Crystal, Space group, Functional, Result
SrCo₂Al₉, P6/mmm, r2SCAN, formation energy per atom -0.40 eV atom⁻¹
Pd₂Pt₃Ag, P4/mmm, r2SCAN, formation energy per atom -0.01 eV atom⁻¹
Cs₂RbGdF₆, P2₁/c, r2SCAN shifted to the HSE06 gap, long-wavelength limit of the optical refractive index n∞ 1.46; ε∞ 2.14; 589 nm refractive index 1.47; Δn(λ → ∞) 0.002; Δn at 589 nm 0.002; Abbe value 91
EuAl₂Si₂O₈, P3̄c1, r2SCAN, volume 13.7 A^3/atom
YNi₆Si₄, P6̄m2, r2SCAN, absorption cross section per unit volume of a small sphere in water from 400 to 700 nm 17 μm²/μm³; absorption cross section per unit volume of a small sphere in water from 700 to 1350 nm 7.1 μm²/μm³
Rh2PtGe, Cmcm, r2SCAN, plasma frequency ωp 4.57 eV; rms electron group velocity at EF 3.88 ×10⁵ m/s; product of resistivity and mean free path 9.96 ×10⁻¹⁶ Ω m²; lowest plasma frequency ωp 2.99 eV; ħω_p (max) 5.97 eV; best-axis ρλ 5.87 ×10⁻¹⁶ Ω m²
AgCd₂(BO₃)₂, P1̄, r2SCAN, energy above the convex hull 50 meV per atom; cohesion energy 4.79 eV atom⁻¹; calculated density 5.74 g/cm³
CoInTaS3, P21/m, HSE06, calculated minimum direct band gap 0.90 eV